1. bond-breaking step (CH3)2NNH2* → CH3N(CH2)NH2* + hydrogen adatom on molybdenum (110) with a preadsorbed CH2CHCH2 density of 2.7 nm⁻², slab area 1.12 × 10⁻¹⁴ cm² per cell: RPBE//rev-vdW-DF2 activation energy (Ea) relative to the adsorbed reactant state 0.90 eV, transition-state destabilisation relative to the clean surface, both energies referenced to the gas (positive = less stable) 0.92 eV
2. monoclinic HfO2 in No. 14, barium–hydrogen defect pair (Ba_Hf–H_i), charge state 0, total spin 1/2, approximate point group C1: DFT-HSE06 (remark: this charge is never the stable one) net spin magnetization summed over all Ba sites 0.02 electrons, net spin magnetization summed over all H sites 0.00 electrons, net spin magnetization summed over all Hf sites -0.03 electrons, net spin magnetization summed over all O sites 1.01 electrons
3. a-InGaO (In:Ga = 1:2), O atom (of a hydroxyl; neighbours Ga at 1.95 Å (which has 5 O), In at 2.21 Å (5 O); H at 0.985 Å; 0.98 Å from the defect) at interstitial H (charge -1; as a hydroxyl; nearest metals Ga at 2.4 Å, Ga at 2.6 Å, In at 2.6 Å, Ga at 2.7 Å and In at 3.0 Å): r2SCAN ΔSCF (remark: a learned potential made the glass; metals trap two of the electrons, and in HSE06 such forms are almost never as stable as charge +1; without the cell's charged background, about 0.2 eV higher per unit of positive charge) ΔEB(O 1s) with respect to the pristine-film O average 0.67 eV
4. silicon vacancy close to the Si(111)/SiO2 interface, Δz = 3.8 Å into Si from interface 2, site with coordination 4 (all Si): DFT-r2SCAN (remark: one site in one model; one charge is only metastable; the defect moves or rebonds away from this site; a nearby site is lower; a lower state of another sort isn't counted; includes a wider rearrangement of the stack; the same calculation in HSE06 missed its lab check) (+2/0) charge transition level above the Si VBM -0.29 eV